First-principles data

tetragonal YCr in #129 | DFT-r2SCAN | largest site-resolved magnetic moment 3.59 μB | magnetisation μ<sub>0M</sub> 0.12 T | absolute value of the spin polarization at E<sub>F</sub> 31 %
Y2Mn3S3Cl6 in R-3c | DFT-r2SCAN (remark: the magnetic order is undecided) | largest site-resolved magnetic moment 4.13 μB | magnetisation μ<sub>0M</sub> 0.00 T | FM stabilisation energy against the most favourable competing order -136.3 meV per magnetic atom